* CoIrGeSi (001) surface (space group P21, #4), 14.1 Å thin film: r2SCAN mean distance to the nearest neighbour 2.332 Å, distance between the film's outermost nuclei 12.44 Å, shortest distance between two atoms 2.251 Å